Relaxed structures from a DFT study of Si2Cl6 adsorbed on Si-terminated tetragonal MoSi2(112) precovered with 2.4 (CH3)3CN per nm²

They can include metastable forms and reference structures, such as a clean host or a free molecule. Learned potentials proposed many of the starting structures, and made any amorphous part.

A slab (C16Cl6H36Mo32N4Si82), relaxed in rev-vdW-DF2 with the first 64 atoms held:
176
Lattice="12.8556 0 0 -0.0108 12.8556 0 0 0 30" pbc="T T F"
Si 0.033 0.033 6
Si 6.461 0.033 6
Si 3.244 3.247 6
Si 9.672 3.247 6
Si 0.028 6.461 6
Si 6.456 6.461 6
Si 3.239 9.675 6
Si 9.667 9.675 6
Si 4.03 0.817 6.673
Si 10.458 0.817 6.673
Si 0.814 4.031 6.673
Si 7.242 4.031 6.673
Si 4.025 7.245 6.673
Si 10.453 7.245 6.673
Si 0.808 10.459 6.673
Si 7.236 10.459 6.673
Mo 1.63 1.631 7.321
Mo 8.058 1.631 7.321
Mo 4.841 4.845 7.321
Mo 11.269 4.845 7.321
Mo 1.624 8.059 7.321
Mo 8.052 8.059 7.321
Mo 4.836 11.273 7.321
Mo 11.263 11.273 7.321
Si 5.657 2.445 7.968
Si 12.085 2.445 7.968
Si 2.44 5.659 7.968
Si 8.868 5.659 7.968
Si 5.652 8.873 7.968
Si 12.079 8.873 7.968
Si 2.435 12.087 7.968
Si 8.863 12.087 7.968
Si 0.015 0.015 8.641
Si 6.443 0.015 8.641
Si 3.226 3.229 8.641
Si 9.654 3.229 8.641
Si 0.01 6.443 8.641
Si 6.438 6.443 8.641
Si 3.221 9.657 8.641
Si 9.649 9.657 8.641
Mo 4.042 0.829 9.289
Mo 10.47 0.829 9.289
Mo 0.826 4.043 9.289
Mo 7.253 4.043 9.289
Mo 4.037 7.257 9.289
Mo 10.465 7.257 9.289
Mo 0.82 10.471 9.289
Mo 7.248 10.471 9.289
Si 1.642 1.643 9.937
Si 8.069 1.643 9.937
Si 4.853 4.857 9.937
Si 11.281 4.857 9.937
Si 1.636 8.071 9.937
Si 8.064 8.071 9.937
Si 4.847 11.285 9.937
Si 11.275 11.285 9.937
Si 5.639 2.427 10.609
Si 12.066 2.427 10.609
Si 2.422 5.641 10.609
Si 8.85 5.641 10.609
Si 5.633 8.855 10.609
Si 12.061 8.855 10.609
Si 2.417 12.069 10.609
Si 8.845 12.069 10.609
Mo 0.022 0.018 11.29
Mo 6.449 0.019 11.293
Mo 3.231 3.232 11.286
Mo 9.659 3.233 11.285
Mo 0.017 6.446 11.289
Mo 6.445 6.447 11.291
Mo 3.226 9.66 11.285
Mo 9.654 9.659 11.284
Si 4.027 0.804 11.868
Si 10.454 0.803 11.86
Si 0.811 4.041 11.88
Si 7.239 4.041 11.883
Si 4.021 7.229 11.861
Si 10.449 7.229 11.86
Si 0.806 10.469 11.88
Si 7.232 10.47 11.878
Si 1.63 1.592 12.636
Si 8.057 1.592 12.638
Si 1.624 8.02 12.634
Si 8.052 8.019 12.633
Si 4.803 4.843 12.703
Si 11.229 4.841 12.699
Si 4.796 11.272 12.702
Si 11.224 11.268 12.695
Mo 5.639 2.427 13.163
Mo 12.065 2.425 13.16
Mo 2.409 5.623 13.192
Mo 8.837 5.623 13.194
Mo 5.632 8.853 13.161
Mo 12.06 8.852 13.16
Mo 8.834 12.049 13.189
Mo 2.402 12.051 13.191
Si 6.261 0.076 13.868
Si 12.691 0.073 13.856
Si 3.259 3.223 13.892
Si 9.682 3.22 13.889
Si 6.256 6.504 13.861
Si 12.683 6.502 13.855
Si 9.681 9.649 13.885
Si 3.253 9.653 13.89
Si 3.949 0.838 14.391
Si 10.382 0.837 14.374
Si 0.924 3.783 14.372
Si 7.349 3.786 14.381
Si 3.945 7.268 14.375
Si 10.378 7.264 14.376
Si 0.921 10.208 14.37
Si 7.351 10.206 14.362
N 0.883 5.529 14.938
N 7.319 5.534 14.946
N 0.875 11.948 14.943
N 7.318 11.947 14.938
H 1.908 1.303 16.165
H 2.065 7.671 16.224
H 8.582 1.181 16.258
H 6.815 1.425 16.348
H 8.566 7.646 16.251
H 6.798 7.89 16.345
H 0.14 1.375 16.408
C 0.982 5.79 16.432
C 7.42 5.8 16.441
H 0.295 7.863 16.366
C 0.961 12.212 16.438
C 7.432 12.19 16.435
H 9.522 5.229 16.526
H 3.099 5.274 16.489
H 9.542 11.649 16.493
H 3.106 11.845 16.526
C 7.652 0.819 16.726
C 1.062 0.857 16.712
H 11.672 5.862 16.683
H 5.258 5.954 16.697
C 1.161 7.281 16.717
C 7.638 7.286 16.722
H 11.651 12.152 16.663
H 5.267 12.284 16.688
H 2.011 3.922 16.905
H 8.397 3.901 16.924
H 12.368 4.23 16.879
H 5.892 4.294 16.857
H 8.443 10.301 16.892
H 2.114 10.407 16.887
H 5.945 10.644 16.869
H 12.442 10.572 16.911
C 2.163 5.01 17.005
C 8.575 4.985 17.028
C 8.604 11.387 17.003
C 2.185 11.5 17.018
C 12.533 5.301 17.079
C 6.098 5.352 17.08
C 6.122 11.712 17.079
C 12.539 11.656 17.084
H 1.217 1.029 17.789
H 7.731 0.976 17.813
Cl 4.287 2.112 17.784
H 1.266 7.437 17.803
H 7.718 7.445 17.809
H 2.271 5.239 18.074
H 8.674 5.209 18.102
H 8.711 11.604 18.077
H 2.258 11.71 18.096
H 6.142 5.477 18.173
H 12.573 5.451 18.169
H 12.555 11.837 18.17
H 6.163 11.85 18.171
Si 4.635 2.006 19.796
Cl 6.587 2.493 20.2
Cl 1.292 3.165 20.331
Cl 4.255 0.097 20.447
Cl 3.77 5.414 20.556
Si 3.224 3.475 20.948
Cl 3.358 3.133 22.963

A slab (C16Cl6H36Mo32N4Si82), relaxed in rev-vdW-DF2 with the first 64 atoms held:
176
Lattice="12.8556 0 0 -0.0108 12.8556 0 0 0 30" pbc="T T F"
Si 0.033 0.033 6
Si 6.461 0.033 6
Si 3.244 3.247 6
Si 9.672 3.247 6
Si 0.028 6.461 6
Si 6.456 6.461 6
Si 3.239 9.675 6
Si 9.667 9.675 6
Si 4.03 0.817 6.673
Si 10.458 0.817 6.673
Si 0.814 4.031 6.673
Si 7.242 4.031 6.673
Si 4.025 7.245 6.673
Si 10.453 7.245 6.673
Si 0.808 10.459 6.673
Si 7.236 10.459 6.673
Mo 1.63 1.631 7.321
Mo 8.058 1.631 7.321
Mo 4.841 4.845 7.321
Mo 11.269 4.845 7.321
Mo 1.624 8.059 7.321
Mo 8.052 8.059 7.321
Mo 4.836 11.273 7.321
Mo 11.263 11.273 7.321
Si 5.657 2.445 7.968
Si 12.085 2.445 7.968
Si 2.44 5.659 7.968
Si 8.868 5.659 7.968
Si 5.652 8.873 7.968
Si 12.079 8.873 7.968
Si 2.435 12.087 7.968
Si 8.863 12.087 7.968
Si 0.015 0.015 8.641
Si 6.443 0.015 8.641
Si 3.226 3.229 8.641
Si 9.654 3.229 8.641
Si 0.01 6.443 8.641
Si 6.438 6.443 8.641
Si 3.221 9.657 8.641
Si 9.649 9.657 8.641
Mo 4.042 0.829 9.289
Mo 10.47 0.829 9.289
Mo 0.826 4.043 9.289
Mo 7.253 4.043 9.289
Mo 4.037 7.257 9.289
Mo 10.465 7.257 9.289
Mo 0.82 10.471 9.289
Mo 7.248 10.471 9.289
Si 1.642 1.643 9.937
Si 8.069 1.643 9.937
Si 4.853 4.857 9.937
Si 11.281 4.857 9.937
Si 1.636 8.071 9.937
Si 8.064 8.071 9.937
Si 4.847 11.285 9.937
Si 11.275 11.285 9.937
Si 5.639 2.427 10.609
Si 12.066 2.427 10.609
Si 2.422 5.641 10.609
Si 8.85 5.641 10.609
Si 5.633 8.855 10.609
Si 12.061 8.855 10.609
Si 2.417 12.069 10.609
Si 8.845 12.069 10.609
Mo 0.022 0.02 11.292
Mo 6.45 0.018 11.29
Mo 3.232 3.233 11.285
Mo 9.659 3.232 11.286
Mo 0.017 6.447 11.291
Mo 6.445 6.446 11.29
Mo 3.226 9.66 11.284
Mo 9.654 9.659 11.285
Si 4.026 0.803 11.859
Si 10.455 0.804 11.872
Si 0.811 4.041 11.883
Si 7.239 4.041 11.88
Si 4.021 7.229 11.859
Si 10.449 7.229 11.862
Si 0.804 10.47 11.878
Si 7.234 10.469 11.881
Si 1.629 1.593 12.637
Si 8.059 1.592 12.636
Si 1.624 8.02 12.634
Si 8.052 8.02 12.635
Si 4.801 4.841 12.699
Si 11.23 4.843 12.702
Si 4.796 11.268 12.695
Si 11.223 11.272 12.702
Mo 5.638 2.425 13.16
Mo 12.066 2.427 13.162
Mo 2.41 5.623 13.194
Mo 8.836 5.623 13.193
Mo 5.632 8.852 13.161
Mo 12.06 8.853 13.161
Mo 2.405 12.05 13.189
Mo 8.83 12.052 13.191
Si 6.264 0.074 13.854
Si 12.685 0.076 13.867
Si 3.254 3.22 13.889
Si 9.688 3.221 13.892
Si 6.256 6.503 13.854
Si 12.683 6.503 13.86
Si 3.252 9.651 13.886
Si 9.681 9.653 13.89
Si 3.954 0.838 14.371
Si 10.377 0.838 14.404
Si 0.921 3.785 14.38
Si 7.353 3.784 14.371
Si 3.947 7.268 14.373
Si 10.374 7.267 14.379
Si 0.921 10.208 14.365
Si 7.349 10.209 14.37
N 0.89 5.533 14.944
N 7.31 5.528 14.94
N 0.889 11.949 14.937
N 7.302 11.949 14.941
H 2.143 1.196 16.238
H 8.355 1.297 16.158
H 2.113 7.659 16.24
H 8.508 7.655 16.24
H 0.376 1.431 16.343
H 0.344 7.882 16.349
H 6.586 1.388 16.389
C 0.992 5.799 16.438
C 7.398 5.789 16.435
H 6.738 7.87 16.357
C 1.003 12.2 16.432
C 7.387 12.217 16.436
H 3.1 5.253 16.52
H 9.511 5.255 16.53
H 3.114 11.665 16.494
H 9.53 11.833 16.537
C 1.219 0.831 16.716
C 7.501 0.862 16.703
H 5.232 5.891 16.668
H 11.682 5.92 16.691
C 1.193 7.287 16.719
C 7.592 7.278 16.721
H 5.221 12.182 16.662
H 11.693 12.287 16.681
H 1.992 3.911 16.917
H 8.405 3.907 16.908
H 5.902 4.248 16.86
H 12.343 4.272 16.863
H 2.019 10.315 16.895
H 8.523 10.403 16.89
H 5.994 10.592 16.908
H 12.379 10.652 16.887
C 2.157 4.997 17.023
C 8.563 4.993 17.023
C 2.177 11.402 17.003
C 8.602 11.496 17.021
C 6.081 5.315 17.068
C 12.532 5.335 17.079
C 6.103 11.675 17.082
C 12.551 11.724 17.081
H 1.305 0.991 17.801
H 7.65 1.039 17.779
H 1.28 7.447 17.805
H 7.683 7.435 17.808
Cl 10.713 2.102 17.873
H 2.255 5.22 18.097
H 8.651 5.207 18.098
H 2.282 11.623 18.077
H 8.669 11.702 18.101
H 6.113 5.459 18.16
H 12.574 5.471 18.172
H 6.123 11.855 18.168
H 12.59 11.881 18.17
Si 11.093 2.471 19.849
Cl 0.258 2.406 20.204
Cl 10.385 4.318 20.395
Cl 10.679 11.836 20.594
Cl 7.995 0.949 20.791
Si 10.016 0.84 21.134
Cl 10.385 1.15 23.124

A slab (C16Cl6H36Mo32N4Si82), relaxed in rev-vdW-DF2 with the first 64 atoms held:
176
Lattice="12.8556 0 0 -0.0108 12.8556 0 0 0 30" pbc="T T F"
Si 0.033 0.033 6
Si 6.461 0.033 6
Si 3.244 3.247 6
Si 9.672 3.247 6
Si 0.028 6.461 6
Si 6.456 6.461 6
Si 3.239 9.675 6
Si 9.667 9.675 6
Si 4.03 0.817 6.673
Si 10.458 0.817 6.673
Si 0.814 4.031 6.673
Si 7.242 4.031 6.673
Si 4.025 7.245 6.673
Si 10.453 7.245 6.673
Si 0.808 10.459 6.673
Si 7.236 10.459 6.673
Mo 1.63 1.631 7.321
Mo 8.058 1.631 7.321
Mo 4.841 4.845 7.321
Mo 11.269 4.845 7.321
Mo 1.624 8.059 7.321
Mo 8.052 8.059 7.321
Mo 4.836 11.273 7.321
Mo 11.263 11.273 7.321
Si 5.657 2.445 7.968
Si 12.085 2.445 7.968
Si 2.44 5.659 7.968
Si 8.868 5.659 7.968
Si 5.652 8.873 7.968
Si 12.079 8.873 7.968
Si 2.435 12.087 7.968
Si 8.863 12.087 7.968
Si 0.015 0.015 8.641
Si 6.443 0.015 8.641
Si 3.226 3.229 8.641
Si 9.654 3.229 8.641
Si 0.01 6.443 8.641
Si 6.438 6.443 8.641
Si 3.221 9.657 8.641
Si 9.649 9.657 8.641
Mo 4.042 0.829 9.289
Mo 10.47 0.829 9.289
Mo 0.826 4.043 9.289
Mo 7.253 4.043 9.289
Mo 4.037 7.257 9.289
Mo 10.465 7.257 9.289
Mo 0.82 10.471 9.289
Mo 7.248 10.471 9.289
Si 1.642 1.643 9.937
Si 8.069 1.643 9.937
Si 4.853 4.857 9.937
Si 11.281 4.857 9.937
Si 1.636 8.071 9.937
Si 8.064 8.071 9.937
Si 4.847 11.285 9.937
Si 11.275 11.285 9.937
Si 5.639 2.427 10.609
Si 12.066 2.427 10.609
Si 2.422 5.641 10.609
Si 8.85 5.641 10.609
Si 5.633 8.855 10.609
Si 12.061 8.855 10.609
Si 2.417 12.069 10.609
Si 8.845 12.069 10.609
Mo 0.021 0.018 11.29
Mo 6.449 0.02 11.292
Mo 3.231 3.232 11.286
Mo 9.659 3.233 11.285
Mo 0.018 6.446 11.29
Mo 6.445 6.447 11.29
Mo 3.226 9.659 11.285
Mo 9.654 9.66 11.284
Si 4.027 0.804 11.871
Si 10.453 0.803 11.861
Si 0.811 4.041 11.881
Si 7.238 4.041 11.882
Si 4.021 7.229 11.861
Si 10.449 7.229 11.859
Si 0.806 10.469 11.879
Si 7.232 10.471 11.878
Si 1.63 1.592 12.636
Si 8.057 1.593 12.638
Si 1.625 8.019 12.634
Si 8.052 8.02 12.634
Si 4.803 4.842 12.702
Si 11.23 4.842 12.7
Si 4.795 11.272 12.7
Si 11.221 11.267 12.694
Mo 5.638 2.427 13.162
Mo 12.065 2.426 13.16
Mo 2.41 5.623 13.194
Mo 8.837 5.623 13.192
Mo 5.631 8.853 13.161
Mo 12.06 8.85 13.159
Mo 2.401 12.052 13.191
Mo 8.832 12.05 13.191
Si 6.255 0.075 13.864
Si 12.686 0.073 13.851
Si 3.259 3.222 13.893
Si 9.682 3.222 13.889
Si 6.255 6.505 13.858
Si 12.686 6.501 13.857
Si 9.68 9.649 13.887
Si 3.253 9.655 13.89
Si 3.946 0.84 14.402
Si 10.376 0.843 14.378
Si 0.925 3.782 14.375
Si 7.349 3.787 14.378
Si 3.944 7.271 14.377
Si 10.38 7.262 14.372
Si 0.92 10.207 14.367
Si 7.349 10.21 14.364
N 0.886 5.527 14.944
N 7.32 5.536 14.939
N 0.868 11.946 14.937
N 7.312 11.951 14.939
H 1.921 1.288 16.182
H 8.577 7.643 16.247
H 2.061 7.67 16.231
H 8.554 1.196 16.27
H 6.785 1.432 16.329
H 6.811 7.896 16.334
H 0.147 1.38 16.377
C 0.98 5.79 16.44
C 7.421 5.803 16.433
H 0.29 7.861 16.367
C 0.944 12.208 16.431
C 7.409 12.2 16.436
H 9.52 5.221 16.523
H 3.1 5.284 16.523
H 9.52 11.67 16.517
H 3.086 11.824 16.54
H 11.632 12.169 16.643
C 7.618 0.831 16.725
C 1.055 0.852 16.706
H 11.668 5.858 16.679
H 5.259 5.965 16.677
C 1.155 7.281 16.723
C 7.645 7.288 16.715
H 5.242 12.289 16.671
H 2.013 3.922 16.907
H 8.388 3.9 16.92
H 12.365 4.226 16.88
H 5.887 4.303 16.855
H 8.424 10.316 16.905
H 2.078 10.394 16.892
H 12.406 10.58 16.89
H 5.922 10.65 16.859
C 2.159 5.009 17.022
C 8.57 4.984 17.024
C 8.578 11.403 17.017
C 2.156 11.487 17.022
C 12.528 5.298 17.08
C 6.095 5.363 17.069
C 6.095 11.719 17.07
C 12.512 11.662 17.067
H 1.181 1.021 17.785
H 7.675 0.993 17.813
H 1.256 7.44 17.808
H 7.721 7.447 17.802
Cl 4.267 2.118 17.912
H 2.25 5.227 18.098
H 8.669 5.207 18.097
H 8.673 11.621 18.093
H 2.22 11.698 18.1
H 12.561 5.449 18.171
H 6.135 5.497 18.16
H 12.524 11.84 18.154
H 6.127 11.859 18.161
Si 3.876 2.47 19.89
Cl 1.85 2.494 20.215
Cl 4.659 4.272 20.477
Cl 4.043 11.812 20.589
Cl 6.87 0.748 20.835
Si 4.844 0.761 21.159
Cl 4.475 1.071 23.15
